Calculated properties

| formula | space group | case | functional | remark | result |
|---|---|---|---|---|---|
| SnTe2 | I4/mcm | - | GGA-PBEsol | - | volume 30.5 Å³ per atom |
| MnNi6Zn | P4/mmm | - | MS1 | - | density of states within about 0.2 eV of the Fermi level 0.536 states/eV per atom; spin polarisation near the Fermi level -30.13 %; largest spin moment on one atom 3.518 μB |
| Pt3PdNi4 | P4mm | - | DFT-LDA | - | net magnetic moment 0.43 μB per atom |
| LiAgCu4Ga2S8 | Amm2 | biaxially strained by +2% in the (010) plane | DFT-LDA | - | calculated band gap 0.00 eV |
| NbTi2SSe5 | P3m1 | - | rev-vdW-DF2 | - | volume 21.2 Å³ per atom |
| GdNiPb2 | P4/nmm | cell parameters taken from GdNiSb2 | EV93 | - | net magnetic moment 1.78 μB per atom |
| Cu6Pb | R-3m | - | AM05 | - | calculated band gap 0.00 eV |
| InPS | C2/m | - | HSE06+D3(BJ) | - | calculated smallest direct gap 1.779 eV |
| Cr2Ti3Hf2N7 | R3m | - | DFT-LDA | - | net magnetic moment 0.30 μB per atom |
| C6H8N3O5Re | P-1 | - | MGGAC | doubtful | mean electron effective mass 7.28 electron masses |
| CsPbSb | P63mc | - | PBEsol+D3(BJ) | - | formation energy -0.30 eV per atom |
| Al3Y3AgCuHg | P-6 | - | GGA-PBEsol | - | density of states within about 0.2 eV of the Fermi level 0.478 states/eV per atom |
| tetragonal SrHfO3 | - | uniaxial strain ∥ [110]: +1.5%, transverse dimensions constant | r²SCAN | - | mean electron effective mass 0.61 electron masses |
| KNp2Se6 | Immm | - | HISS | - | calculated band gap 0.00 eV |
| Ti3NbCoAl5 | P4mm | - | r²SCAN | - | volume 15.2 Å³ per atom |
| MnHfF6 | R-3 | - | PBEsol+SOC | - | net magnetic moment 0.62 μB per atom |